{"compound": "hexagonal GeO2", "system": "yttrium–phosphorus complex (Y_Ge–P_Ge), charge 0, C1 symmetry, local vibrational mode: the highest of 9, mainly a stretch of O-P", "method": "DFT (r2SCAN)", "remark": "its lab check passed, but had no case like this", "ν_harm [cm-1]": 1192, "harmonic vibrational frequency with ¹⁸O substituted for ¹⁶O at an O site 1.49 Å from the defect P atom [cm-1]": 1156}
{"compound": "gaseous Ti(N(CH3)2)2(SiClF2)Cl", "method": "ωB97X-D3(BJ)", "total dipole moment [D]": 5.23}
{"compound": "single interstitial Mo atom in a-La2Si2O7", "system": "charge 0 e, most stable site in each amorphous cell, cell-averaged", "method": "DFT (r2SCAN)", "remark": "not checked against measurements; a learned potential made the glass", "E_sol (ref. bulk Mo) [eV]": 3.90, "solution energy with a gas-phase Mo atom as reference [eV]": -1.72}
{"compound": "pre-reactive complex for the protonolysis reaction TiF4 + CH3CH2OH → Ti(CH3CH2O)F3 + HF in the gas phase", "system": "spin multiplicity 1", "method": "ωB97X-D3(BJ)", "molar entropy at 298 K and 1 bar referenced to the isolated reactants [J/(mol K)]": -142.9, "Hirshfeld charge of the first reactant fragment [e]": -0.25}
{"compound": "otherwise H-covered Si(110)", "system": "band of the bend of SiH bonded to three Si (4 modes per cell) beside the reacting site before the step SiHCl3(g) → SiHCl2* + Cl* (at two bonded surface atoms (bare Ge and bare Ge)), 1.3 nm² cell", "method": "rev-vdW-DF2", "harmonic vibrational frequency (intensity-weighted average) [cm-1]": 600}
{"compound": "single H_Ir defect on a site 4.6 Å under the stepped (211) surface of Ir", "system": "H in a side position in the vacancy, including vacancy formation", "method": "RPBE on rescaled rev-vdW-DF2 geometries", "remark": "the same calculation in rev-vdW-DF2 missed its lab check on pure metals", "E_sub(H_Ir), references ½ H2 gas and solid Ir [eV]": 1.91}
{"compound": "CoAl intermetallic", "space_group": "Pm-3m", "system": "one-dimensional strain normal to (110), laterally clamped", "method": "DFT-PBEsol", "remark": "past the first instability in r2SCAN", "Cauchy stress at 15% tensile strain [GPa]": 33.1, "Cauchy stress at 18% tensile strain [GPa]": 35.5, "Cauchy stress at 21% tensile strain [GPa]": 36.9, "Cauchy stress at 24% tensile strain [GPa]": 37.4, "Cauchy stress at 27% tensile strain [GPa]": 37.4, "Cauchy stress at 30% tensile strain [GPa]": 36.8}
{"compound": "non-crystalline HfO2 carrying 6.7 fluorine atoms per nm² of surface", "system": "intact adsorbed MoO2Cl2, coverage 0.84 × 10¹⁴ cm⁻²", "method": "r2SCAN on r2SCAN+rVV10 geometries", "remark": "one small patch, and a learned potential made the glass; the surface is metastable, as it has a lower form; at best metastable, as a reacted form is lower", "change in vacuum level on adsorption (after minus before) [eV]": -0.54}
{"compound": "Ti3SiC2", "space_group": "P63/mmc", "system": "Sc on Ti's site, the lowest of the inequivalent sites", "method": "optB86b-vdW on r2SCAN geometries", "remark": "not checked against measurements", "dissolution energy of Sc with elemental bulk Sc and Ti as reference states [eV]": 0.56}
{"compound": "the aqueous reaction S(O)2(OH)(OOH) + Si(OH)3(GeH3) → H2SO4 + Si(OH)3(OGeH3)", "system": "undissociated molecules at 1 mol/L in pure water, no explicit solvent", "method": "ωB97M-V/SMD//B3LYP-D4", "remark": "checked against only a few measurements", "ΔG of reaction (25 °C) [kJ/mol]": -492.0, "electronic reaction energy [kJ/mol]": -498.9}
{"compound": "combined attack of HF and H3O⁺ in water that cleaves the W–N bond of the oxidized tungsten nitride surface model WO2(OH)-NHWO2OH", "system": "3 extra explicit H2O, [preassociated etchant] = 1 M, via initial coordination of the entering group to the metal", "method": "r2SCAN-D4/SMD//B3LYP-D4", "remark": "this method missed its lab check; the change with temperature is unreliable; the metal has fewer neighbors than in many solids, so may react far more easily than its film; the metal may hold too few waters; ωB97M-V's barriers on metals are below measured ones; forms with a further bridge, which can be much lower, were left out", "log10 of the Eyring rate constant per bond (s⁻¹) at 80 °C and 1 M preassociated etchant": 9.3}
{"compound": "Rh(CO)_ads → Rh_ads + CO_ads on rhodium (100)", "method": "r2SCAN+rVV10//rev-vdW-DF2", "remark": "the same calculation in rev-vdW-DF2 missed its lab check", "E_TS − E_IS, with the adsorbed reactant as initial state [eV]": 0.24}
{"compound": "wurtzite GaN", "space_group": "P6_3mc", "system": "manganese–lithium complex (Mn_Ga–Li_Ga), charge -2, spin 2, about Cs symmetry, nucleus: Ga with 4 N at 1.89 to 1.96 Å, 3.15 Å from the atom with the most spin, mean of 2 alike", "method": "r2SCAN on HSE06 geometries", "remark": "the isotropic part lacks core polarization; in a test radical the isotropic part was over 25% off the all-electron value", "gallium-69 contact hyperfine constant [MHz]": 39.5, "anisotropic part (A∥ − a_iso)/2 of the ⁶⁹Ga hyperfine interaction [MHz]": 1.88}
{"compound": "bare a-InGaZnO4", "system": "C atom (bonded to H and 2 C, and to Zn of the surface; one of 2 alike) of adsorbed InCp (with a ligand detached from its metal), coverage 0.86 × 10¹⁴ cm⁻²", "method": "HSE06 ΔSCF on r2SCAN+rVV10 geometries", "remark": "not checked against measurements; one small patch, and a learned potential made the glass; partly dissociated, with a bond stretched by over 18%", "core-level C 1s binding-energy shift (relative to C bonded to H, 2 C and In in gaseous InCp) [eV]": 0.11}
{"compound": "aqueous conversion of [Bi(C4H5O6)(H2O)7]²⁺ (square antiprismatic, singlet, ligand bound by 1 carboxyl O, protonated at alcohol O ×2 and carboxyl O) to [Bi(C4H5O6)(H2O)6]²⁺ (pentagonal bipyramidal, singlet, ligand bound by 1 carboxyl O, protonated at alcohol O ×2 and carboxyl O)", "system": "balanced by liquid water; ligand, in any protonation state: L-tartrate", "method": "LC-ωPBE-D3(BJ)/SMD//B3LYP-D4 with no outer waters", "remark": "not checked against measurements", "standard Gibbs free energy change at 25 °C [kJ/mol]": 16.1}
{"compound": "β-Si3N4(10-10) with 4.5 NH2 and 4.5 NH per nm², after adsorbing 0.8 HCl per nm²", "system": "1.32 nm² cell", "method": "RPBE//r2SCAN+rVV10", "vacuum-level shift ΔE_vac from the unmodified surface, with the slab-interior potential as reference [eV]": 0.42}